Calculated properties

According to r2SCAN+D3(BJ), HfSHCl (R3m) has a theoretical density of 6.169 g cm⁻³, a ⟨dNN⟩ of 2.287 angstrom, a lattice constant a of 3.462 angstrom and a mean Hf-site bond distance (CN = 3) of 2.003 angstrom.

At the PBEsol level, K4Te3Se (#6) shows an electron band mass of 0.55 m_e.

According to PBEsol, MgZn5Te6 (#156) has an enthalpy of formation of -0.5 eV per atom.

According to HSE06, BeSn2HgSe4 (#10) has a computed band gap Eg of 0.0 eV.

According to PBEsol+SOC, CuPo (#216) has a volume per atom of 27 Å³/atom.

At the HSE06 level, BaCaMnCoO5 (I4/mmm) (+2% uniaxial strain along [001], other dimensions held) shows a magnetic moment per atom of 0.8 μB/atom.

When unstrained KNbO3 (cubic perovskite, Pm-3m) is measured, the density is 4.634 g/cm³ (calculated from crystal structure). At the HSE06 level, KNbO3 (#221) (uniaxial strain ε = -0.5% along [001]) shows a theoretical density of 4.757 g cm⁻³, a ⟨dNN⟩ of 2.150 angstrom, a minimum distance from O to its nearest neighbors of 1.980 angstrom, a longest O bond length in the first coordination shell of 1.992 angstrom and a strain averaged over the two transverse directions of 0.084 %.

At the rev-vdW-DF2 level, HfNbSnS6 (#163) shows a density of states N(E) averaged over approximately EF ± 0.4 eV of 0.251 states/eV per atom.